First-principles data

crystal	space group	case	theory	remark	result
MoOSe	P213	-	DFT-PBEsol	-	volume 14.3 Å³ per atom
GaBP2	P-4m2	-	PBEsol+D3(BJ)	-	volume 15.1 Å³ per atom
SnZrSr2O6	P4/mmm	-	DFT-PBE	-	formation energy -2.74 eV per atom
TiSiSb2O	Cm	-	DFT-PBEsol	-	density of states within about 0.4 eV of the Fermi level 0.413 states/eV per atom
MoHfLi2O6	R3	-	PET-OMAD-S (machine-learned potential)	-	bulk modulus 109 GPa
PdAu4Cu3Sn4	C2/m	-1.6% uniaxial strain along [010]	DFT-PBE	-	lattice constant a 5.911 Å; lattice constant b 12.98 Å; lattice constant c 5.926 Å; density 11.41 g/cm³; mean distance to the nearest neighbour 2.715 Å; shortest distance from Cu to its first shell of neighbours 2.671 Å
Pd4Y3	R-3	at a pressure of 1 GPa	DFT (LDA)	-	density of states within about 0.4 eV of the Fermi level 0.495 states/eV per atom
In3P2Sb	C2221	-	HSE06+D3(BJ)	-	calculated band gap 0.94 eV
MoW3Se6Te2	Pm	-	DFT-PBE	-	hole mass (harmonic mean over directions) 0.951 m_e
ordered Si2.5Ge0.5Sb4	Pm	ε_[100] = +3%, uniaxial	DFT-PBEsol	-	lattice constant a 11.10 Å; lattice constant b 4.309 Å; lattice constant c 10.81 Å; density 4.411 g/cm³; mean distance to the nearest neighbour 2.630 Å; shortest distance from Sb to its first shell of neighbours 2.600 Å
Hf3TiN4	Pmm2	-1.5% uniaxial strain along [001]	DFT-PBE	-	energy relative to the unstrained cell 3.746 meV/atom; uniaxial stress, positive in tension -7.031 GPa
TiZrSe2Te2	-	2D slab	DFT-r2SCAN	without LO-TO splitting	highest zone-center phonon 279 cm⁻¹
RbBiF6	R-3	-	DFT-r2SCAN	-	electron effective mass 1.16 electron masses
NiCO3	R-3c	-1% uniaxial strain along [11-20]	DFT-r2SCAN	doubtful	electron effective mass 4.84 electron masses
CsGeI2Br	Pmmm	+1.6% biaxial strain parallel to (001), zero out-of-plane strain	LDA (VWN)	-	calculated band gap 1.38 eV
Sn5Te4	I4/mmm	-	MACE-MPA-0 (machine-learned potential)	-	formation energy -0.09 eV per atom